Computed values

hydroxylated m-HfO$_2$(-111) (2.3 terminal OH/nm², 2.3 bridging OH/nm²), tetrakis(ethylmethylamido)hafnium adsorbed, A = 1.31 nm², P = 10 Pa / transition-state theory on r2SCAN+rVV10 (remark: not checked against measurements) / log10 of the equilibrium fractional coverage by the intact molecule, ignoring reactions (250 °C): 0.0